Li$_2$GaScO$_4$ [P2/m, No. 10] by DFT-HSE06 (remark: doubtful) -> hole effective mass m$_h$* harmonically averaged over directions 1.475 m_0
Hf$_2$SnGeO$_8$ [I-4m2, No. 119] by DFT (LDA) (remark: doubtful) -> hole effective mass m$_h$* harmonically averaged over directions 1.557 m_0
CsIrO$_2$ [P-3m1, No. 164] by DFT-PBEsol (remark: doubtful) -> hole effective mass m$_h$* harmonically averaged over directions 1.457 m_0
AlInNb$_2$O$_8$ [P2, No. 3] by r2SCAN+D3(BJ)-ATM (remark: doubtful) -> hole effective mass m$_h$* harmonically averaged over directions 1.819 m_0